{"compound": "thermal ALD CoSi2 (substrate: CoSi2(110), termination: Co/Si, pulse order: Co(iPr-dad)2, SiH3Cl)", "system": "doses: 10 Pa for 2 s then 100 Pa for 10 s, with 5 s purges, iPr-dad: 1,4-diisopropyl-1,4-diazabutadiene", "method": "a mean-field microkinetic model on rev-vdW-DF2 (worse than guessing on published processes)", "remark": "this model missed its lab check; the model has no sink for the precursor's carbon, so any that stays limits growth; saturation is unsure, as dense layers rebuild the surface; no growth of CoSi2, with solid SiC favoured; that may be false, as this functional puts deposition too far uphill", "net Co growth per cycle at 200 °C [atoms/nm²]": 0.00, "net Si growth per cycle at 200 °C [atoms/nm²]": 0.00, "net Co growth per cycle at 300 °C [atoms/nm²]": 0.00, "net Si growth per cycle at 300 °C [atoms/nm²]": 0.00, "net Co growth per cycle at 400 °C [atoms/nm²]": 0.00, "net Si growth per cycle at 400 °C [atoms/nm²]": 0.00}
{"compound": "thermal CpCo(CO)2/O2 ALD of Co on Co(0001)", "system": "doses: 10 Pa for 2 s then 100 Pa for 10 s, with 5 s purges", "method": "a mean-field microkinetic model on rev-vdW-DF2 (worse than guessing on published processes)", "remark": "this model missed its lab check; the growth of metal is probably false, as such processes give oxides; may miss an oxide, with no Hubbard U; the model has no sink for the precursor's carbon, so any that stays limits growth; no growth of Co, with solid Co3O4 favoured; that may be false, as this functional puts deposition too far uphill", "net Co growth per cycle at 100 °C [atoms/nm²]": 0.00}